Simulation summary

Au2In2BiSb in P-4m2, +2% biaxial strain in the (001) plane by r²SCAN+SOC → volume per atom 26 A^3/atom
HfSn2SSe5 in P3m1 by LDA → calculated band gap 0.5 eV
ordered CdS0.4Se0.6 in #160, +1% equibiaxial strain in (0001) by r²SCAN → ΔE vs. the undeformed cell 1.542 meV atom⁻¹, average in-plane stress (tensile positive) 0.892 GPa
Hf3Ru in Immm by optPBE-vdW → ΔE_f -0.4 eV/atom
Rb2KTlBr4 in #10, in the unit cell of Rb2KTlI4 by N12 (remark: without LO-TO splitting) → ω_max(Γ) 82 1/cm
CdEr3N in #221 by r²SCAN → DOS within ~0.2 eV of E_F 1.591 states/eV per atom, spin polarization near E_F -80.00 %, max. atomic spin moment m_s 2.885 Bohr magnetons
HfO2 in P42/nmc, -3% biaxial strain in the (110) plane by B1WC → calculated band gap 5.9 eV; vs lab value: unstrained HfO2 (phase not stated): band gap = 5.6 eV
BaRh2Sn in #166, +1.5% [0001] uniaxial strain, lateral dimensions fixed by r²SCAN → lowest Γ-point phonon frequency excluding acoustic modes (imaginary reported as negative) 52.93 1/cm
Sr2PbO4-type dicadmium stannate, +2.4% equibiaxial strain in (100) by HSE06 (remark: without LO-TO splitting) → ω_max(Γ) 621 1/cm
LiFePb2O6 in #146 by PBEsol → polycrystalline shear wave velocity 2.341 km/s, Debye temperature (elastic) 343.7 K
YAgO2 in #194 by PBEsol → lowest Γ-point phonon frequency excluding acoustic modes (imaginary reported as negative) 30.42 1/cm, average ε_∞ 5.141, n_∞ (orientational average) 2.267, optical birefringence (extraordinary minus ordinary) -0.079
NaAg2BiBrCl5 in #1 by PBEsol → isotropic shear modulus μ (Hill approximation) 5.87 GPa, E_VRH 16.49 GPa, highest Gamma-point phonon wavenumber of the calculated cell 240.4 1/cm, formation energy referenced to the R3 phases of NaAg2BiBr6 and NaAg2BiCl6 2.040 meV atom⁻¹, ν_H 0.405, polycrystalline longitudinal sound velocity 2.855 km/s
KNaSbH in #156 by PBEsol → average ε_∞ 6.281, n_∞ (orientational average) 2.506
ordered Sn0.6Si0.4 in #44 by PBEsol → ΔE_f 0.1 eV/atom
ordered Hf0.25Zr0.5Ti0.25O2 in #121 by HSE06 → volume per atom 11 A^3/atom
ScHfNi in #129, in the unit cell of YHfNi by r²SCAN → DOS within ~0.2 eV of E_F 0.952 states/eV per atom, isotropically averaged Drude plasma energy 2.890 eV, ab-plane unscreened plasma frequency 2.918 eV, ω_p ∥ c 2.835 eV, orientation-averaged ρλ product 16.56 10⁻¹⁶ Ω m², basal-plane ρλ 16.90 10⁻¹⁶ Ω m²